DFT results

We ran HSE06 on cubic PdBi₂ [No. 225] and found that its electronic DOS in a window of about ±0.2 eV centered on the Fermi energy is 0.322 states/eV per atom and its avg. Fermi velocity vF is 9.117 10⁵ m/s.
When the (100) surface of orthorhombic NiIr₂La₂ [No. 71] (8.5 Å thick film) is calculated with r2SCAN+rVV10, the electronic DOS in a window of about ±0.2 eV centered on the Fermi energy is 0.852 states/eV per atom.
When hexagonal FeTiP [No. 189] is calculated with r2SCAN, the electronic DOS in a window of about ±0.2 eV centered on the Fermi energy is 0.672 states/eV per atom.
We ran r2SCAN on the (100) surface of orthorhombic In₂Pd₃Sb [No. 63] (12.2 Å thick film) and found that its electronic DOS in a window of about ±0.2 eV centered on the Fermi energy is 0.491 states/eV per atom.